With r²SCAN+rVV10, we obtain for AsSb3Te3 (R-3m, #166) an imaginary part of the interband dielectric function at 0.5 eV of 30, an imaginary part of the interband dielectric function at 0.75 eV of 33, an imaginary part of the interband dielectric function at 1 eV of 43, an imaginary part of the interband dielectric function at 1.25 eV of 52, an imaginary part of the interband dielectric function at 1.5 eV of 59 and an imaginary part of the interband dielectric function at 2 eV of 57.
Calculations on CaNi3AgB (P6/mmm) with r2SCAN yield an imaginary part of the interband dielectric function at 3 eV of 9.9 and an imaginary part of the interband dielectric function at 5 eV of 5.4.